Calculated properties

binary-encounter-Bethe (BEB) theory on G0W0 levels//ωB97X-D3(BJ) run on gaseous GeH2(GeH3), name: (germyl)dihydridogermanium (remark: not checked against measurements) finished: total electron-impact ionization cross section at 70 eV = 9.69 Å², total electron-impact ionization cross section at 100 eV = 8.80 Å², total electron-impact ionization cross section at 200 eV = 6.32 Å², total electron-impact ionization cross section at 500 eV = 3.43 Å², total electron-impact ionization cross section at 1000 eV = 2.01 Å²
binary-encounter-Bethe (BEB) theory on G0W0 levels//ωB97X-D3(BJ) run on gaseous Ta(SiMe3)F4, name: tetrafluoro(trimethylsilyl)tantalum (remark: not checked against measurements) finished: total electron-impact ionization cross section at 70 eV = 20.8 Å², total electron-impact ionization cross section at 100 eV = 20.9 Å², total electron-impact ionization cross section at 200 eV = 17.5 Å², total electron-impact ionization cross section at 500 eV = 10.7 Å², total electron-impact ionization cross section at 1000 eV = 6.64 Å²
binary-encounter-Bethe (BEB) theory on G0W0 levels//ωB97X-D3(BJ) run on gaseous SiF(NH2), name: amidofluorosilicon (remark: not checked against measurements) finished: total electron-impact ionization cross section at 70 eV = 6.89 Å², total electron-impact ionization cross section at 100 eV = 6.81 Å², total electron-impact ionization cross section at 200 eV = 5.56 Å², total electron-impact ionization cross section at 500 eV = 3.36 Å², total electron-impact ionization cross section at 1000 eV = 2.06 Å²
binary-encounter-Bethe (BEB) theory on G0W0 levels//ωB97X-D3(BJ) run on gaseous AlS, name: aluminium monosulfide (remark: not checked against measurements) finished: total electron-impact ionization cross section at 70 eV = 8.11 Å², total electron-impact ionization cross section at 100 eV = 7.27 Å², total electron-impact ionization cross section at 200 eV = 5.14 Å², total electron-impact ionization cross section at 500 eV = 2.76 Å², total electron-impact ionization cross section at 1000 eV = 1.61 Å²
binary-encounter-Bethe (BEB) theory on G0W0 levels//ωB97X-D3(BJ) run on gaseous MnBr(CO)4, name: bromotetracarbonylmanganese (remark: not checked against measurements) finished: total electron-impact ionization cross section at 70 eV = 19.1 Å², total electron-impact ionization cross section at 100 eV = 19.4 Å², total electron-impact ionization cross section at 200 eV = 16.5 Å², total electron-impact ionization cross section at 500 eV = 10.3 Å², total electron-impact ionization cross section at 1000 eV = 6.41 Å²
binary-encounter-Bethe (BEB) theory on G0W0 levels//ωB97X-D3(BJ) run on gaseous Co(CF3)(CO)3, name: tricarbonyl(trifluoromethyl)cobalt (remark: not checked against measurements; a ground state's spin is unsure) finished: total electron-impact ionization cross section at 70 eV = 16.9 Å², total electron-impact ionization cross section at 100 eV = 17.9 Å², total electron-impact ionization cross section at 200 eV = 16.2 Å², total electron-impact ionization cross section at 500 eV = 10.8 Å², total electron-impact ionization cross section at 1000 eV = 6.88 Å²
binary-encounter-Bethe (BEB) theory on G0W0 levels//ωB97X-D3(BJ) run on gaseous AuMe(N2), name: (dinitrogen)(methyl)gold (remark: not checked against measurements) finished: total electron-impact ionization cross section at 70 eV = 13.2 Å², total electron-impact ionization cross section at 100 eV = 13.0 Å², total electron-impact ionization cross section at 200 eV = 10.6 Å², total electron-impact ionization cross section at 500 eV = 6.40 Å², total electron-impact ionization cross section at 1000 eV = 3.92 Å²
binary-encounter-Bethe (BEB) theory on G0W0 levels//ωB97X-D3(BJ) run on gaseous Ga(SH), name: (sulfanyl)gallium (remark: not checked against measurements) finished: total electron-impact ionization cross section at 70 eV = 8.08 Å², total electron-impact ionization cross section at 100 eV = 7.56 Å², total electron-impact ionization cross section at 200 eV = 5.83 Å², total electron-impact ionization cross section at 500 eV = 3.50 Å², total electron-impact ionization cross section at 1000 eV = 2.19 Å²
binary-encounter-Bethe (BEB) theory on G0W0 levels//ωB97X-D3(BJ) run on gaseous InH2Et, name: ethyldihydridoindium (remark: not checked against measurements) finished: total electron-impact ionization cross section at 70 eV = 11.5 Å², total electron-impact ionization cross section at 100 eV = 11.2 Å², total electron-impact ionization cross section at 200 eV = 8.94 Å², total electron-impact ionization cross section at 500 eV = 5.35 Å², total electron-impact ionization cross section at 1000 eV = 3.29 Å²
binary-encounter-Bethe (BEB) theory on G0W0 levels//ωB97X-D3(BJ) run on gaseous VCl4, name: vanadium tetrachloride (remark: not checked against measurements) finished: total electron-impact ionization cross section at 70 eV = 16.6 Å², total electron-impact ionization cross section at 100 eV = 16.0 Å², total electron-impact ionization cross section at 200 eV = 12.6 Å², total electron-impact ionization cross section at 500 eV = 7.38 Å², total electron-impact ionization cross section at 1000 eV = 4.46 Å²
binary-encounter-Bethe (BEB) theory on G0W0 levels//ωB97X-D3(BJ) run on gaseous AlMe2(NEtMe), name: (ethylmethylamido)dimethylaluminium (remark: not checked against measurements) finished: total electron-impact ionization cross section at 70 eV = 21.4 Å², total electron-impact ionization cross section at 100 eV = 20.5 Å², total electron-impact ionization cross section at 200 eV = 16.0 Å², total electron-impact ionization cross section at 500 eV = 9.20 Å², total electron-impact ionization cross section at 1000 eV = 5.53 Å²
binary-encounter-Bethe (BEB) theory on G0W0 levels//ωB97X-D3(BJ) run on gaseous MoO2I, name: iododioxomolybdenum (remark: not checked against measurements) finished: total electron-impact ionization cross section at 70 eV = 12.5 Å², total electron-impact ionization cross section at 100 eV = 12.2 Å², total electron-impact ionization cross section at 200 eV = 9.77 Å², total electron-impact ionization cross section at 500 eV = 5.81 Å², total electron-impact ionization cross section at 1000 eV = 3.55 Å²
binary-encounter-Bethe (BEB) theory on G0W0 levels//ωB97X-D3(BJ) run on gaseous YCp2H, name: bis(cyclopentadienyl)hydridoyttrium (remark: not checked against measurements) finished: total electron-impact ionization cross section at 70 eV = 29.4 Å², total electron-impact ionization cross section at 100 eV = 28.2 Å², total electron-impact ionization cross section at 200 eV = 22.0 Å², total electron-impact ionization cross section at 500 eV = 12.7 Å², total electron-impact ionization cross section at 1000 eV = 7.68 Å²
binary-encounter-Bethe (BEB) theory on G0W0 levels//ωB97X-D3(BJ) run on gaseous Al(OMe), name: methoxoaluminium (remark: not checked against measurements) finished: total electron-impact ionization cross section at 70 eV = 8.32 Å², total electron-impact ionization cross section at 100 eV = 7.92 Å², total electron-impact ionization cross section at 200 eV = 6.14 Å², total electron-impact ionization cross section at 500 eV = 3.56 Å², total electron-impact ionization cross section at 1000 eV = 2.14 Å²
binary-encounter-Bethe (BEB) theory on G0W0 levels//ωB97X-D3(BJ) run on gaseous WO2Me, name: methyldioxotungsten (remark: not checked against measurements) finished: total electron-impact ionization cross section at 70 eV = 11.0 Å², total electron-impact ionization cross section at 100 eV = 11.0 Å², total electron-impact ionization cross section at 200 eV = 9.06 Å², total electron-impact ionization cross section at 500 eV = 5.50 Å², total electron-impact ionization cross section at 1000 eV = 3.38 Å²
binary-encounter-Bethe (BEB) theory on G0W0 levels//ωB97X-D3(BJ) run on gaseous AlMe2(iBu), name: isobutyldimethylaluminium (remark: not checked against measurements) finished: total electron-impact ionization cross section at 70 eV = 22.0 Å², total electron-impact ionization cross section at 100 eV = 21.0 Å², total electron-impact ionization cross section at 200 eV = 16.2 Å², total electron-impact ionization cross section at 500 eV = 9.29 Å², total electron-impact ionization cross section at 1000 eV = 5.57 Å²
binary-encounter-Bethe (BEB) theory on G0W0 levels//ωB97X-D3(BJ) run on gaseous FeMe2, name: dimethyliron (remark: not checked against measurements) finished: total electron-impact ionization cross section at 70 eV = 10.5 Å², total electron-impact ionization cross section at 100 eV = 10.3 Å², total electron-impact ionization cross section at 200 eV = 8.53 Å², total electron-impact ionization cross section at 500 eV = 5.26 Å², total electron-impact ionization cross section at 1000 eV = 3.27 Å²
binary-encounter-Bethe (BEB) theory on G0W0 levels//ωB97X-D3(BJ) run on gaseous Ni(MeCp)F, name: fluoro(methylcyclopentadienyl)nickel (remark: not checked against measurements) finished: total electron-impact ionization cross section at 70 eV = 17.9 Å², total electron-impact ionization cross section at 100 eV = 18.1 Å², total electron-impact ionization cross section at 200 eV = 15.5 Å², total electron-impact ionization cross section at 500 eV = 9.80 Å², total electron-impact ionization cross section at 1000 eV = 6.16 Å²
binary-encounter-Bethe (BEB) theory on G0W0 levels//ωB97X-D3(BJ) run on gaseous Co(CO)2(NO)(N2), name: dicarbonyl(dinitrogen)(nitrosyl)cobalt (remark: not checked against measurements; spin-contaminated) finished: total electron-impact ionization cross section at 70 eV = 15.4 Å², total electron-impact ionization cross section at 100 eV = 16.1 Å², total electron-impact ionization cross section at 200 eV = 14.3 Å², total electron-impact ionization cross section at 500 eV = 9.32 Å², total electron-impact ionization cross section at 1000 eV = 5.92 Å²
binary-encounter-Bethe (BEB) theory on G0W0 levels//ωB97X-D3(BJ) run on gaseous imidazole (remark: not checked against measurements) finished: total electron-impact ionization cross section at 70 eV = 11.0 Å², total electron-impact ionization cross section at 100 eV = 10.8 Å², total electron-impact ionization cross section at 200 eV = 8.68 Å², total electron-impact ionization cross section at 500 eV = 5.15 Å², total electron-impact ionization cross section at 1000 eV = 3.13 Å²
binary-encounter-Bethe (BEB) theory on G0W0 levels//ωB97X-D3(BJ) run on gaseous GeH2(tBu), name: (tert-butyl)dihydridogermanium (remark: not checked against measurements) finished: total electron-impact ionization cross section at 70 eV = 16.5 Å², total electron-impact ionization cross section at 100 eV = 15.7 Å², total electron-impact ionization cross section at 200 eV = 12.0 Å², total electron-impact ionization cross section at 500 eV = 6.85 Å², total electron-impact ionization cross section at 1000 eV = 4.10 Å²
binary-encounter-Bethe (BEB) theory on G0W0 levels//ωB97X-D3(BJ) run on gaseous TeBr2, name: tellurium dibromide (remark: not checked against measurements) finished: total electron-impact ionization cross section at 70 eV = 13.9 Å², total electron-impact ionization cross section at 100 eV = 12.8 Å², total electron-impact ionization cross section at 200 eV = 9.29 Å², total electron-impact ionization cross section at 500 eV = 5.09 Å², total electron-impact ionization cross section at 1000 eV = 3.00 Å²